Computed values

scalar-relativistic LDA gives the Ar + Re system (two neutral atoms in free space) (lowest electronic state found, classical scattering by the repulsive part of the potential, by centre-of-mass energy) (remark: not checked against measurements) a momentum-transfer cross section (at 100 eV) of 4.17 Å², a momentum-transfer cross section (at 300 eV) of 2.60 Å², a momentum-transfer cross section (at 1000 eV) of 1.41 Å² and a momentum-transfer cross section (at 3000 eV) of 0.731 Å².
ωB97M-V//ωB97X-D3(BJ) predicts that the gas-phase dissociative electron attachment e⁻ + SnF4(SMe2) → SnF3(SMe2) + F⁻ (remark: not checked against measurements) has a thermochemical threshold energy at 0 K of 1.34 eV.